First-principles data

- NiSbF5 (space group P-1, no. 2): r2SCAN+U (remark: without LO-TO splitting) top optical phonon 532 cm⁻¹
- RhSbAs (space group P21/c): r2SCAN (remark: without LO-TO splitting) top optical phonon 273 cm⁻¹
- CaPd(BO3)2 (space group R-3): r2SCAN (remark: without LO-TO splitting) top optical phonon 1269 cm⁻¹
- KMgCl3 (space group P4/mbm, no. 127): r2SCAN (remark: without LO-TO splitting) top optical phonon 285 cm⁻¹
- MgBeSi2As4 (space group I-4, no. 82): r2SCAN (remark: without LO-TO splitting) top optical phonon 476 cm⁻¹
- SrZn(CO3)2 (space group R-3, no. 148): r2SCAN (remark: without LO-TO splitting) top optical phonon 1420 cm⁻¹
- CaCuRhF6 (space group P42nm, no. 102): r2SCAN (remark: without LO-TO splitting) top optical phonon 525 cm⁻¹
- cubic perovskite CsPbF3: r2SCAN (remark: has imaginary modes; without LO-TO splitting) top optical phonon 160 cm⁻¹
- C20H12MnN2O4 (space group C2/c, no. 15): r2SCAN+rVV10 (remark: without LO-TO splitting) top optical phonon 3202 cm⁻¹
- YAgOS (space group Pcca, no. 54): r2SCAN (remark: has imaginary modes; without LO-TO splitting) top optical phonon 613 cm⁻¹
- CuCr2O6 (space group P-1, no. 2): r2SCAN+U (remark: without LO-TO splitting) top optical phonon 928 cm⁻¹
- PbC4NH5S2 (space group P-1): r2SCAN+rVV10 (remark: without LO-TO splitting) top optical phonon 3474 cm⁻¹
- NdMnPO (space group P4/nmm, no. 129): r2SCAN (remark: without LO-TO splitting) top optical phonon 495 cm⁻¹
- Ge2OF2 (space group C2/m, no. 12): r2SCAN+rVV10 (remark: has imaginary modes; without LO-TO splitting) top optical phonon 691 cm⁻¹
- Y5Ir2O12 (space group C2/m, no. 12): PBEsol+U (remark: has imaginary modes; without LO-TO splitting) top optical phonon 709 cm⁻¹
- TiTaO4 (space group Cmm2, no. 35): r2SCAN+U (remark: has imaginary modes; without LO-TO splitting) top optical phonon 849 cm⁻¹
- Sr4MnTaO8 (space group Cmmm, no. 65): r2SCAN+U (remark: has imaginary modes; without LO-TO splitting) top optical phonon 840 cm⁻¹
- Bi4Sb2S9 (space group C2/c, no. 15): r2SCAN+rVV10 (remark: without LO-TO splitting) top optical phonon 310 cm⁻¹
- Sr3Al2WO9 (space group P-3m1, no. 164): r2SCAN (remark: without LO-TO splitting) top optical phonon 857 cm⁻¹
- Cu2HgSnSe4 (space group Pmn21, no. 31): r2SCAN+rVV10 (remark: without LO-TO splitting) top optical phonon 236 cm⁻¹
- ziesite (Cu2V2O7): r2SCAN (remark: without LO-TO splitting) top optical phonon 967 cm⁻¹
- Lu2Ti2O7 (space group P21, no. 4): r2SCAN (remark: without LO-TO splitting) top optical phonon 821 cm⁻¹
- AgZn2F6 (space group P42/mnm, no. 136): r2SCAN (remark: has imaginary modes; without LO-TO splitting) top optical phonon 507 cm⁻¹
- Ge2SiAs3 (space group C2/m): r2SCAN+rVV10 (remark: without LO-TO splitting) top optical phonon 427 cm⁻¹